Simulation summary

Crystal & Space group & Case & Theory & Remark & Result \\
\hline
BaLaNb2O3N3(02-21) slab & R3, #146 & - & DFT-r2SCAN & perhaps lowered by a distortion & surface energy σ 1.17 J/m2 \\
ZrAuTl & F-43m, #216 & - & DFT-r2SCAN & - & calculated Eg^dir 0.78 eV \\
CsFeAlH6 & P312, #149 & - & r2SCAN+rVV10 & - & volume 11.5 Å^3/atom \\
Ga5AsN6 & Cmc21, #36 & - & TASK & - & calculated difference between the minimum direct gap and the fundamental gap with the TASK functional 0.13 eV \\
MgZnS2 & R3m, #160 & - & DFT-HSE06 & - & volume 21.4 Å^3/atom \\
K2Sb4S7 & R-3m, #166 & - & DFT-r2SCAN & the magnetic order is undecided & largest atomic magnetic moment 0.13 μ_B; μ_0M_s 0.02 T; Fermi-level spin polarization magnitude 19 %; FM stabilisation energy against the most favourable competing order 2 meV per magnetic atom \\
Na2PtIn & F-43m, #216 & - & r2SCAN, for the best-conducting or the mean polarisation & above a zero of ε1 at 3.42 eV that is too damped to count & lowest plasmon energy (best-conducting or mean polarization) 6.03 eV \\
Ca3Mg2Al4Si4P2 & C2/m, #12 & gap: HSE06, wavelength: 365, period: 100, width: 30, height: 150 & r2SCAN with the gap of HSE06, with independent particles & - & film refractive index at 365 nm 4.01; 365 nm k value of the film 2.50 \\
CsBi(CO3)2 & P21, #4 & - & HSE06 with spin-orbit coupling & - & Rashba contribution to the spin texture at the conduction band edge (HSE06) 13 %; fraction of the CBM spin texture along a single axis (HSE06) 100 %; HSE06 overall share of conduction-band-edge spins along a single axis 98 %; ΔE_valley (VBM, HSE06) 0.000 meV; difference between the minimum direct gap and the fundamental gap (HSE06+SOC) 0.13 eV \\
MgSnP2 & P-4m2 & bands: hse06, direction: fastest, kelvin: 300, field: 20, length: 50 & ensemble Monte Carlo (on r2SCAN's valleys corrected by HSE06) & - & maximum of the electron velocity–field curve 1.61 10⁷ cm/s; applied field needed to bring electrons to 90% of their highest drift velocity 19 kV/cm; relative decrease in electron velocity between the peak-velocity field and twice that field 15 %; electron drift velocity vd at E = 20 kV/cm 1.47 10⁷ cm/s; average energy per electron in an electric field of 20 kV/cm 0.116 eV; average electron transit velocity for the first 50 nm traveled in a 20 kV/cm field 1.32 10⁷ cm/s \\
NdCrSe3 & Pnma, #62 & - & DFT-HSE06 & 4f levels left out & calculated energy gap 0.63 eV \\
Ag2Te17 & C2, #5 & temperature: 600, bands: hse06, carriers: electrons, doping: 19 & AMSET without the carriers' screening of phonons (r2SCAN's bands fitted to HSE06's, with spin-orbit coupling) & - & POP share of the total electron scattering rate at 600 K (pure crystal) 57 %; 1/τ_POP (electrons, pure crystal, 600 K) 56.1 per ps; electrical conductivity at an electron concentration of 10¹⁹ cm⁻³ and 600 K (AMSET) 73 S/cm; Seebeck coefficient calculated with AMSET at 600 K and an electron concentration of 10¹⁹ cm⁻³ -412 μV K⁻¹ \\